Computed values

Mo(NH₃)Cl₄* rearrangement to Mo(HCl)(NH₂)Cl₃* over Mo/N-terminated β-Mo₂N(001) / r2SCAN+rVV10//rev-vdW-DF2 (remark: the same calculation in rev-vdW-DF2 missed its lab check; may include the slab's own magnetism) / forward barrier Ea,fwd, referenced to the adsorbed reactant: 1.49 eV